Task: estimate the PBEsol+D3(BJ) result for Mg$_{3}$ZnGe$_{2}$O$_{8}$ (R$\bar{3}$m, rhombohedral).
Answer: ΔH$_{f}$ -2.28 eV per atom

Q: What does SevenNet-0 (machine-learned potential) give for SrPbS$_{2}$ (strontium lead sulfide) (R$\bar{3}$m, rhombohedral)?
A: The ΔH$_{f}$ is -1.34 eV per atom.